DFT results

TiTa intermetallic (No. 221) was studied in GGA-PBE (remark: doubtful: it includes the strain energy of another functional's geometry), where its formation energy equals 0.12 eV atom⁻¹.
the scandium gallium tungsten oxide Sc3Ga3WO12 (No. 146) was studied in GGA-PBE (remark: doubtful: it includes the strain energy of another functional's geometry), where its formation energy equals -2.52 eV atom⁻¹.
Within GGA-PBEsol, ordered V5Ge1.5Si1.5 (No. 189) is found to have a formation energy of -0.48 eV atom⁻¹.
the strontium titanium tin oxide SrTi2SnO6 (No. 123) was studied in GGA-PBEsol, where its formation energy equals -2.80 eV atom⁻¹.
Within PET-OMat-S (machine-learned potential), ordered InP0.5As0.5 (No. 115) is found to have a formation energy of -0.23 eV atom⁻¹.
Within r²SCAN, ordered Ba0.5Sr0.5TiO3 (No. 225) (remark: doubtful: it includes the strain energy of another functional's geometry) is found to have a formation energy of -3.43 eV atom⁻¹.
the iron aluminum boride FeAl2B6 (No. 12) was studied in GGA-PBEsol, where its formation energy equals -0.08 eV atom⁻¹.
ordered InP0.2As0.8 (No. 160) was studied in PET-OMat-S (machine-learned potential), where its formation energy equals -0.23 eV atom⁻¹.
Within PET-OMat-S (machine-learned potential), RuNi2Ge (Fm-3m) is found to have a formation energy of 0.09 eV atom⁻¹.
Ir4CoAl3 intermetallic (No. 156) was studied in r²SCAN (remark: doubtful: it includes the strain energy of another functional's geometry), where its formation energy equals -0.45 eV atom⁻¹.
Hf4SSe6Te (Pm) was studied in PBE+D3(BJ), where its formation energy equals -1.31 eV atom⁻¹.
Within GGA-PBEsol, TaNb2CN2 (C2) is found to have a formation energy of -1.02 eV atom⁻¹.
BaSrZrTiO6 (Pmmm) was studied in GGA-PBEsol, where its formation energy equals -3.30 eV atom⁻¹.
Within GGA-PBE, Sn2PtS5Se (No. 8) (remark: doubtful: it includes the strain energy of another functional's geometry) is found to have a formation energy of -0.36 eV atom⁻¹.
Within LDA, the niobium tungsten selenide NbW3Se8 (No. 6) (remark: doubtful: it includes the strain energy of another functional's geometry) is found to have a formation energy of -0.57 eV atom⁻¹.
Ba5Ge3H (I4/mcm) was studied in GGA-PBE, where its formation energy equals -0.53 eV atom⁻¹.
Within GGA-PBE, the gadolinium nickel germanide GdNi2Ge2 (No. 139) is found to have a formation energy of -0.69 eV atom⁻¹.
Fe4SnSi3 (R3) was studied in GGA-PBEsol, where its formation energy equals -0.33 eV atom⁻¹.
Within GGA-PBEsol, InGa4N3As2 (No. 160) is found to have a formation energy of -0.12 eV atom⁻¹.
W3Ta4 intermetallic (No. 166) was studied in PET-OMat-S (machine-learned potential), where its formation energy equals 0.30 eV atom⁻¹.
Within SevenNet-0 (machine-learned potential), Al4Ga2PNAs4 (C222) is found to have a formation energy of -0.47 eV atom⁻¹.
Within LDA, TiPtS4 (P2/m) (remark: doubtful: it includes the strain energy of another functional's geometry) is found to have a formation energy of -0.96 eV atom⁻¹.
Ca3BAsO3 (No. 194) was studied in r²SCAN+D3(BJ)-ATM (remark: doubtful: it includes the strain energy of another functional's geometry), where its formation energy equals -2.66 eV atom⁻¹.
Within LDA, CuInPI (I212121) is found to have a formation energy of -0.21 eV atom⁻¹.